[HSE12s] YCu₂Si₂ in Fmmm, #69: elastic Debye temperature = 494.6 K
[hybrid DFT (HSE06)] Sr₃La₄O₉ in R3, #146: calculated widest gap near the Fermi level = 4.626 eV, calculated gap between filled and empty levels = 4.626 eV
[r2SCAN+D4] Na₂AgCl₃ in I4/mmm, #139, neutral sodium monovacancy, periodic cell with 30 atoms: largest spin moment on one atom = 0.130 μB
[MACE-MPA-0 (machine-learned potential)] Y₈Ge₃TeSe₄ in R-3m, #166, neutral germanium self-interstitial, 32-atom supercell, elemental reference states: formation energy = 2.39 eV